Calculated properties

Within r²SCAN, Ti3Zn7 (C2/m) is found to have a plasma energy of 3.17 eV, a r.m.s. Fermi speed of 3.64 ×10⁵ m/s, an electrical resistivity times electron MFP of 20.0 ×10⁻¹⁶ Ω m², a ħω_p,min of 2.67 eV, a maximum plasma frequency of 3.54 eV and a product of bulk resistivity and mean free path (ρ0λ) along the optimal axis of 16.8 ×10⁻¹⁶ Ω m².
Ba2IrGa (R3m) was studied in r2SCAN+rVV10, where its plasma energy equals 2.63 eV, its r.m.s. Fermi speed equals 3.19 ×10⁵ m/s, its electrical resistivity times electron MFP equals 25.2 ×10⁻¹⁶ Ω m², its ħω_p,min equals 1.81 eV, its maximum plasma frequency equals 2.95 eV and its product of bulk resistivity and mean free path (ρ0λ) along the optimal axis equals 19.9 ×10⁻¹⁶ Ω m².
Within r²SCAN, MgZrPt (Pnma) is found to have a plasma energy of 3.24 eV, a r.m.s. Fermi speed of 3.83 ×10⁵ m/s, an electrical resistivity times electron MFP of 19.2 ×10⁻¹⁶ Ω m², a ħω_p,min of 3.07 eV, a maximum plasma frequency of 3.55 eV and a product of bulk resistivity and mean free path (ρ0λ) along the optimal axis of 15.9 ×10⁻¹⁶ Ω m².
HfCoBC (P4/nmm) was studied in r²SCAN, where its plasma energy equals 2.99 eV, its r.m.s. Fermi speed equals 3.92 ×10⁵ m/s, its electrical resistivity times electron MFP equals 23.7 ×10⁻¹⁶ Ω m², its ħω_p,min equals 2.87 eV, its maximum plasma frequency equals 3.22 eV and its product of bulk resistivity and mean free path (ρ0λ) along the optimal axis equals 23.4 ×10⁻¹⁶ Ω m².
Within r²SCAN, Ca3MgIn2 (P4/mmm) is found to have a plasma energy of 5.14 eV, a r.m.s. Fermi speed of 7.44 ×10⁵ m/s, an electrical resistivity times electron MFP of 14.6 ×10⁻¹⁶ Ω m², a ħω_p,min of 5.09 eV, a maximum plasma frequency of 5.16 eV and a product of bulk resistivity and mean free path (ρ0λ) along the optimal axis of 14.5 ×10⁻¹⁶ Ω m².
Within r²SCAN, Sc3Zr (P-6m2) is found to have a plasma energy of 2.92 eV, a r.m.s. Fermi speed of 2.98 ×10⁵ m/s, an electrical resistivity times electron MFP of 17.9 ×10⁻¹⁶ Ω m², a ħω_p,min of 2.52 eV, a maximum plasma frequency of 3.10 eV and a product of bulk resistivity and mean free path (ρ0λ) along the optimal axis of 15.6 ×10⁻¹⁶ Ω m².
Within r²SCAN, RhPdZnGa (P4mm) is found to have a plasma energy of 5.55 eV, a r.m.s. Fermi speed of 7.17 ×10⁵ m/s, an electrical resistivity times electron MFP of 13.2 ×10⁻¹⁶ Ω m², a ħω_p,min of 4.86 eV, a maximum plasma frequency of 5.87 eV and a product of bulk resistivity and mean free path (ρ0λ) along the optimal axis of 11.3 ×10⁻¹⁶ Ω m².
InSnSe (P-3m1) was studied in r2SCAN+rVV10, where its plasma energy equals 1.13 eV, its r.m.s. Fermi speed equals 4.70 ×10⁵ m/s, its electrical resistivity times electron MFP equals 202 ×10⁻¹⁶ Ω m², its ħω_p,min equals 1.05 eV, its maximum plasma frequency equals 1.17 eV and its product of bulk resistivity and mean free path (ρ0λ) along the optimal axis equals 176 ×10⁻¹⁶ Ω m².
Within r²SCAN, TmIrGe (Pnma) is found to have a plasma energy of 2.58 eV, a r.m.s. Fermi speed of 3.98 ×10⁵ m/s, an electrical resistivity times electron MFP of 31.7 ×10⁻¹⁶ Ω m², a ħω_p,min of 2.04 eV, a maximum plasma frequency of 2.83 eV and a product of bulk resistivity and mean free path (ρ0λ) along the optimal axis of 24.7 ×10⁻¹⁶ Ω m².
Eu6CrSi2S14 (P3) was studied in r²SCAN, where its plasma energy equals 0.37 eV, its r.m.s. Fermi speed equals 0.35 ×10⁵ m/s, its electrical resistivity times electron MFP equals 143 ×10⁻¹⁶ Ω m², its ħω_p,min equals 0.36 eV, its maximum plasma frequency equals 0.38 eV and its product of bulk resistivity and mean free path (ρ0λ) along the optimal axis equals 137 ×10⁻¹⁶ Ω m².
Within r²SCAN, Cr2N (Pbcn) is found to have a plasma energy of 1.17 eV, a r.m.s. Fermi speed of 2.07 ×10⁵ m/s, an electrical resistivity times electron MFP of 76.9 ×10⁻¹⁶ Ω m², a ħω_p,min of 0.94 eV, a maximum plasma frequency of 1.29 eV and a product of bulk resistivity and mean free path (ρ0λ) along the optimal axis of 60.4 ×10⁻¹⁶ Ω m².
PtSbSe (P213) was studied in r²SCAN, where its plasma energy equals 3.35 eV, its r.m.s. Fermi speed equals 4.45 ×10⁵ m/s and its electrical resistivity times electron MFP equals 21.4 ×10⁻¹⁶ Ω m².